First-principles data

AM05 run on Ba1 S2 Sn1(010) in P21/c, slab thickness = 17.8 Å finished: ionization potential = 3.20 eV
optB88-vdW run on Hg1 S1 Se1 Zn1(11-20) in P3m1, slab thickness = 4.1 Å finished: electron affinity (EA) = 4.13 eV
DFT-LDA run on Pb2 S1 Te1(11-20) in R-3m, slab thickness = 4.4 Å (remark: doubtful: it includes the strain energy of another functional's geometry) finished: γ_surf = 0.30 J m-2
PW91 run on zinc-blende GaN(110), slab thickness = 8.0 Å finished: electron affinity (EA) = 4.35 eV [expt.: GaN (P63mc): electron affinity 4.1 eV]